First-principles data

When MgZn2O3 (Cmc21) (Cmc21 order with 33% unlike pairs) is calculated with rigid-ion Morse (force field), the energy relative to the Cmc21 ordering with 56% unlike pairs is 0.322 meV atom⁻¹.